First-principles data

antipolar orthorhombic (Pbca) Hf0.25Zr0.75O2 with Y on 12.5% of the cation sites and compensating vacancies on 3.12% of the O sites, stress-free, one quasi-random Zr21Hf7Y4O62 cell | DFT (r2SCAN) | shortest edge of the pseudocubic cell: 5.085 Å | middle edge of the pseudocubic cell: 5.149 Å | longest edge of the pseudocubic cell: 5.276 Å
antipolar orthorhombic (Pbca) HfO2 with Sc on 6.25% of the cation sites and compensating vacancies on 1.56% of the O sites, clamped to the polar phase's (111) plane at -3% biaxial strain, in its own lowest orientation, one quasi-random Hf30Sc2O63 cell | r2SCAN+rVV10 (remark: not checked against measurements) | shortest edge of the pseudocubic cell: 4.946 Å | middle edge of the pseudocubic cell: 5.009 Å | longest edge of the pseudocubic cell: 5.162 Å
yttrium- and tantalum-codoped Hf0.5Zr0.5O2, space group Pbcn (No. 60), cation-site fractions 6.25% Y and 6.25% Ta, -2% biaxial strain relative to the polar phase's (001) plane, lowest-energy orientation for this phase, one Hf14Zr14Y2Ta2O64 SQS cell | DFT (r2SCAN) (remark: not checked against measurements) | shortest edge of the pseudocubic cell: 4.960 Å | middle edge of the pseudocubic cell: 5.167 Å | longest edge of the pseudocubic cell: 5.760 Å
Hf0.5Zr0.5O2 + 6.25 at.% Al + 6.25 at.% P (cation basis), orthorhombic Pbca, antipolar, zero stress, one Hf14Zr14Al2P2O64 special quasirandom structure (SQS) | r2SCAN+rVV10 (remark: not checked against measurements) | shortest edge of the pseudocubic cell: 5.019 Å | middle edge of the pseudocubic cell: 5.074 Å | longest edge of the pseudocubic cell: 5.169 Å
antipolar o-Hf0.25Zr0.75O2 (Pbca) with 12.5% Al cation substitution compensated by 3.12% vacancies on the O sublattice, zero stress, one Zr21Hf7Al4O62 special quasirandom structure (SQS) | DFT (LDA) (remark: not checked against measurements) | shortest edge of the pseudocubic cell: 4.959 Å | middle edge of the pseudocubic cell: 4.999 Å | longest edge of the pseudocubic cell: 5.121 Å
antipolar Pbca-ZrO2 with 6.25% of the host cations replaced by cerium, +1% biaxial strain relative to the polar phase's (111) plane, lowest-energy orientation for this phase, one Zr30Ce2O64 SQS cell | DFT-PBEsol (remark: not checked against measurements) | shortest edge of the pseudocubic cell: 5.084 Å | middle edge of the pseudocubic cell: 5.113 Å | longest edge of the pseudocubic cell: 5.285 Å
antipolar orthorhombic (Pbca) Hf0.5Zr0.5O2 with Mg on 3.12% of the cation sites and Ta on 6.25% of the cation sites, stress-free, one quasi-random Zr15Hf14Ta2MgO64 cell | DFT-PBEsol (remark: not checked against measurements) | shortest edge of the pseudocubic cell: 4.994 Å | middle edge of the pseudocubic cell: 5.050 Å | longest edge of the pseudocubic cell: 5.222 Å
polar orthorhombic (Pca21) ZrO2 with Er on 6.25% of the cation sites and compensating vacancies on 1.56% of the O sites, 0% biaxial strain relative to the polar phase's (001) plane, lowest-energy orientation for this phase, one Zr30Er2O63 SQS cell | DFT-PBEsol (remark: not checked against measurements) | shortest edge of the pseudocubic cell: 5.064 Å | middle edge of the pseudocubic cell: 5.098 Å | longest edge of the pseudocubic cell: 5.265 Å